Simulation summary

According to LAK on r2SCAN geometries, an In atom (bonded to 5 O; to 6 O without the defect; 2.47 Å from the defect) at an O vacancy holding one H (charge +1; as H on metal; the missing O was bonded to 3 In and 1 Zn; nearest metals Zn at 1.8 Å, In at 2.1 Å, In at 2.4 Å, In at 2.5 Å and Ga at 3.6 Å) in InGaZnO4 (amorphous) (remark: such values missed their lab check, which had only other elements; a learned potential made the glass) has a quadrupole coupling C_Q of ¹¹⁵In of -194 MHz.